Simulation summary

crystal	symmetry	case	theory	remark	result
rutile germanium(IV) oxide	P4_2/mnm	Zn_Ge defect, charge -1, spin 1/2, about D2h symmetry, nucleus: Ge with 6 O at 1.87 to 1.91 Å, 5.74 Å from the atom with the most spin, mean of 2 alike	HSE06	-	quadrupole coupling eQVzz/h of ⁷³Ge 18.3 MHz; field-gradient asymmetry η 0.85; net spin on the atom (in its Voronoi cell) 0.000 electrons
alpha-Al2O3	R-3c	Ge on Al's site next to Y on Al's site, charge 0, spin 1/2, about C3 symmetry, nucleus: Ge with 6 O at 1.98 to 2.12 Å, part of the defect and with the most spin	DD-PBE0 on HSE06 geometries	this charge is never the stable one	quadrupole coupling eQVzz/h of ⁷³Ge -9.98 MHz; net spin on the atom (in its Voronoi cell) 0.395 electrons